Calculated properties

As_Al near the Al2O3/cation-terminated In0.5Ga0.5As(001) interface (2.1 Å into the amorphous Al2O3 from interface 1, the upper cation-terminated (001) face of In0.5Ga0.5As against Al2O3, at a site bonded to 6 O) was studied in TASK (remark: one site in one model; one charge is only metastable; includes a wider rearrangement of the stack; not converged with the cell's size; the same calculation in HSE06 missed its lab check), where its ε(+2/0) − E_VBM, In0.5Ga0.5As equals -0.34 eV and its ε(+1/0) − E_VBM, In0.5Ga0.5As equals -1.36 eV.